Compound & Space group & System & Functional & Ionization potential (IP) [eV] \\
\hline
monoclinic K$_{2}$Ge$_{2}$Se$_{3}$ & C2/m, #12 & (001) face & r2SCAN+rVV10 & 3.71 \\